Crystal; Space group; Theory; Effective mass of electrons [m_0]
Ge1 Ni1 O3; R-3; HSEsol; 0.32